Calculated properties

r2SCAN with spin–orbit coupling run on HgK2GeO4 [I-4] finished: valence-band spin-splitting energy = 31 meV, conduction band spin-splitting energy = 0.00 meV
DFT-HSE06 run on MnSn2I6 [P-31m] finished: calculated E_gap = 2.67 eV
DFT-r2SCAN run on Co2VSc2 [C2/c] finished: magnetic moment = 0.01 μ_B/atom
DFT-r2SCAN run on Er3Pd20P6 [Fm-3m] finished: elastic constant C11 = 238 GPa, elastic constant C12 = 134 GPa, elastic constant C44 = 33.2 GPa